compound	system	theory	remark	result
amorphous Ga-Zn-O with Ga:Zn = 1:1	Zn atom (with a share of the trapped electrons; neighbours O at 1.85 and 2.19 Å; nearest metal Ga at 2.41 Å; 3.82 Å from the defect) at interstitial H (charge -1; as a hydroxyl; nearest metals Zn at 2.4 Å, Ga at 2.5 Å, Ga at 2.6 Å, Zn at 2.7 Å and Ga at 3.0 Å)	LAK on r²SCAN geometries	such values missed their lab check; a learned potential made the glass; metals trap two of the electrons; includes a lasting rearrangement of the glass	zinc-67 quadrupolar coupling C_Q -45.3 MHz; asymmetry parameter η of the electric field gradient tensor 0.81
amorphous In-Ga-Zn-O (In:Ga:Zn = 2:3:1)	O atom (bonded to 2 Ga and 1 Zn at 1.83 to 1.94 Å), quenched sample no. 6, free of defects	HSE06 on r²SCAN geometries	such values missed their lab check; a learned potential made the glass	C_Q(¹⁷O) 5.67 MHz
the reaction H2O2* → OOH* + H* on Rh(111) precovered with 1.9 (MeCp) per nm²	1.57 nm² cell	harmonic transition-state theory on RPBE//rev-vdW-DF2	-	200 °C forward rate constant, log10(k/s⁻¹) 8.2; 300 °C forward rate constant, log10(k/s⁻¹) 9.0; 400 °C forward rate constant, log10(k/s⁻¹) 9.6
amorphous In-Zn oxide (In:Zn = 2:1)	In atom (bonded to 6 O; 3.00 Å from the defect) at an O vacancy holding two H (charge 0; as two H on metals; the missing O was bonded to 4 In; nearest metals In at 1.9 Å, In at 2.1 Å, In at 2.4 Å, In at 2.6 Å and In at 3.4 Å)	r2SCAN	not checked against measurements; a learned potential made the glass; with the core hole its sign may differ	initial-state ΔBE(In 1s) vs. the In mean in the defect-free film 0.34 eV; initial-state indium 1s core-electron binding energy minus that of the same atom without the defect 0.12 eV
W(CH3O)F5 + CH3OH → W(CH3O)2F4 + HF (gas-phase protonolysis)	-	PBE0-D3(BJ)//ωB97X-D3(BJ)	the same calculation in ωB97M-V missed its lab check on activation energies	Δ‡H at 298 K (singlet PES, referenced to separated reactants) 51.2 kJ mol⁻¹
bare siloxane-terminated α-quartz SiO2(0001)	reaction Ta(NMe2)5 → Ta(NMe2)4* + NMe2* (dissociative adsorption), cell area 1.44 nm²	rev-vdW-DF2//r²SCAN+rVV10	not checked against measurements; another bond may react more easily; may be largely strain	final-state energy referenced to the separated reactants 2.62 eV
the gas-phase ligand exchange Ta(N(CH3)2)5 + SiH2Cl2 → TaH(N(CH3)2)4 + SiHCl2N(CH3)2	-	PW6B95-D3(BJ)//ωB97X-D3(BJ)	not checked against measurements	H(TS) − ΣH(isolated starting reactants) at 298 K for step 1 of 2 on the singlet path -0.4 kJ mol⁻¹
tungsten at the coincidence-lattice interface of copper (111) with the nitrogen-terminated (0001) face of WC-type TaN	solute at an Cu site, 0.2 Å from the interface plane, 0.66 nm² of interface per solute atom, matching 4:3 surface unit cells, rotated 30°, TaN at -0.6% and -0.6% strain	r2SCAN	not checked against measurements; an idealized interface, with no sites tried inside the TaN; the two sides sheared, so it depends on the coverage	dopant or impurity segregation energy, bulk Cu substitutional site as zero (negative if trapped) -2.30 eV